Simulation summary

[DFT-HSE06] Pb₃SnSe₄ (R3̄m, no. 166): calculated band gap = 0.3 eV
[AM05] Ti₂S (P6₃/mmc, no. 194): calculated band gap = 0.0 eV [experiment: Ti2S (Pnnm): band gap = 0 eV (metallic, no gap)]
[HSE06+D3(BJ)] ZrPt3S3Se5 (Pm): calculated band gap = 0.4 eV
[DFT-r2SCAN] BaNiPF (P4/nmm, no. 129): density = 5.454 g/cm³, mean distance to the nearest neighbour = 2.434 Å, lattice constant a = 4.066 Å, lattice constant c = 9.061 Å, mean distance from the Ni site to its 4 nearest neighbours = 2.259 Å
[DFT-HSE06] Sc3As2S (P-3m1), +1.2% biaxial strain in the (0001) plane: calculated band gap = 0.0 eV
[PET-OMat-S (machine-learned potential)] Al₇NAs₆ (R3, no. 146): volume = 21 Å³ per atom
[DFT-PBEsol] La6MoO12 (R-3), +1.5% biaxial strain in the (10-10) plane: energy relative to the unstrained cell = 4.293 meV/atom, mean in-plane stress, positive in tension = 2.864 GPa
[GLLB-SC] Ca₄TeSeF₄ (Cmmm, no. 65), +1% biaxial strain parallel to (001): calculated smallest direct gap = 4.288 eV